KGaS3 (Cmc2_1, #36) by HSE06 hybrid DFT → computed energy band gap 1.73 eV
In5PAs3Sb (Imm2) by PET-MAD-S 1.6+D3(BJ) (machine-learned potential) → minimum optical phonon frequency ω_min at the Γ point (imaginary modes negative) 38.70 cm⁻¹, average lattice thermal conductivity at 300 K 12.53 W/(m K), lattice thermal conductivity (κxx + κyy + κzz)/3 at 300 K with one isotope per element 12.56 W/(m K)
InGaSe3 (Cc, #9) by HSEsol → electron effective mass m* 0.16 m_e
K2HgSiSe4 (I-42m, #121) by r2SCAN meta-GGA → minimum optical phonon frequency ω_min at the Γ point (imaginary modes negative) 33.96 cm⁻¹, direction-averaged optical dielectric constant 5.195, mean long-wavelength refractive index 2.279, birefringence (ne − no) 0.449